DFT results

compound & system & functional & remark & theoretical intrinsic coercivity from the steepest slope of the polarization-reversal path, forward [MV/cm] & backward-switching intrinsic E_c, from the steepest gradient of the energy–polarization path [MV/cm] \\
\hline
wurtzite AlN co-doped with Ca (16.7% of cation sites) and Si (16.7% of cation sites) & (0001) film at +2% biaxial strain, one quasi-random Al32Ca8Si8N48 cell, uniform polarization reversal through the layered hexagonal structure & PBEsol & the same calculation in r2SCAN+rVV10 missed its lab check; real films switch at far lower fields & 30.6 & 31.1 \\